Simulation summary

Calculations on TiO2:Ta,Li (rutile, 3 Ta_Ti + 1 Li_Ti in 16 f.u.) (lowest-energy arrangement identified, zero stress, space group Cm (No. 8)) with GGA-PBEsol (remark: not checked against measurements; the rutile cell can't hold a distortion that may lower it) yield a lowest zone-center optical phonon (48-atom cell, no LO-TO splitting) of 43 cm-1 and a highest zone-center optical phonon (48-atom cell, no LO-TO splitting) of 874 cm-1.
With GGA-PBEsol, we obtain for (Nb, N) co-substituted perovskite BaZrO3 (1 Nb on Zr sites and 1 N on O sites per 8 formula units) (most stable arrangement identified, P4 cell fully relaxed at 0 GPa) (remark: not checked against measurements) a lowest zone-center optical phonon (40-atom cell, no LO-TO splitting) of 41 cm-1 and a highest zone-center optical phonon (40-atom cell, no LO-TO splitting) of 868 cm-1.
Calculations on a perovskite (SrZrO3)_8 cell with 1 O missing and Na occupying 2 of the Sr positions (most stable of the arrangements considered, mechanically free, symmetry Pm) with GGA-PBEsol (remark: not checked against measurements) yield a lowest zone-center optical phonon (39-atom cell, no LO-TO splitting) of 56 cm-1 and a highest zone-center optical phonon (39-atom cell, no LO-TO splitting) of 832 cm-1.
With GGA-PBEsol, we obtain for perovskite CaTiO3 with 1 Sc for Ti and 1 interstitial H in 8 formula units (lowest arrangement found, stress-free, space group P1) (remark: not checked against measurements) a lowest zone-center optical phonon (41-atom cell, no LO-TO splitting) of 65 cm-1 and a highest zone-center optical phonon (41-atom cell, no LO-TO splitting) of 2766 cm-1.
Calculations on rocksalt MgO with 4 Mg replaced by Zn in a supercell of 16 formula units (one quasi-random cell, stress-free, space group Fmm2) with GGA-PBEsol (remark: not checked against measurements) yield a lowest zone-center optical phonon (32-atom cell, no LO-TO splitting) of 146 cm-1 and a highest zone-center optical phonon (32-atom cell, no LO-TO splitting) of 563 cm-1.